First-principles data

When Ti2FePt in P4/mmm is calculated with PBEsol, the DOS within ~0.4 eV of EF is 0.915 states/eV per atom.
When neutral N in an interstitial position in IrCu2Al3 in P4/mmm (24-atom supercell) is calculated with HSEsol, the DOS within ~0.4 eV of EF is 0.214 states/eV per atom.
When Cu at the Ag position in RhPtAg in P4/nmm (dopant: Cu, 12.5%) is calculated with HSE06, the DOS within ~0.4 eV of EF is 0.558 states/eV per atom.
We ran LDA on Mg2Pt3Al in Cmmm and found that its DOS within ~0.4 eV of EF is 0.249 states/eV per atom.
When Nb at the Hf position (site 1 of 2) in TiHf2TaSe8 in P2/m (1 out of 4) is calculated with r2SCAN+D3(BJ)-ATM, the DOS within ~0.4 eV of EF is 0.411 states/eV per atom.
We ran PBEsol on neutral O in an interstitial position in YPd9In2 in P4/mmm (24-atom supercell) and found that its DOS within ~0.4 eV of EF is 0.636 states/eV per atom.
When Cu at the Mg position in MgTi2O4 in I4_1/amd (1 out of 4) is calculated with PBEsol, the DOS within ~0.4 eV of EF is 0.536 states/eV per atom.
We ran r2SCAN on V3MoRu12 in Imm2 (remark: doubtful: the cells may differ in a second way, such as a distortion that only some of them made, so their differences needn't come from the stated change) and found that its DOS within ~0.4 eV of EF is 1.051 states/eV per atom and its E_mix (ref. VRu3 and MoRu3, both P63/mmc) is 3.031 meV/atom.
When a neutral Nb self-interstitial in Nb2MoSe6 in P-1 (36-atom supercell) is calculated with r2SCAN+D3(BJ), the DOS within ~0.4 eV of EF is 0.333 states/eV per atom.
We ran optB88-vdW on TaW2MoSe8 in Cm and found that its DOS within ~0.4 eV of EF is 0.280 states/eV per atom.
When LaUAs2 in P4/mmm is calculated with r2SCAN+SOC, the DOS within ~0.4 eV of EF is 1.330 states/eV per atom.
When a neutral Mg monovacancy in Mg2IrSi2 in P4/mbm (40-atom supercell) is calculated with HSE06, the DOS within ~0.4 eV of EF is 0.179 states/eV per atom.
We ran OFR2 on neutral N in an interstitial position in Ag2Cu in P4/mmm (24-atom supercell) and found that its DOS within ~0.4 eV of EF is 0.312 states/eV per atom.
We ran HSE12s on Zr at the Ti position (site 2 of 3) in Ti5MoCo4 in P4/mmm (1 out of 20) and found that its DOS within ~0.4 eV of EF is 0.618 states/eV per atom.
We ran PBEsol on Na substituting for Ca (14-fold site) in Ca2PdAu3In2 in P3m1 (1 in 8) and found that its DOS within ~0.4 eV of EF is 0.432 states/eV per atom.
When a neutral Ca monovacancy in Ca2Ag3Ga4Al in P-4m2 (30-atom supercell) is calculated with r2SCAN+rVV10, the DOS within ~0.4 eV of EF is 0.429 states/eV per atom.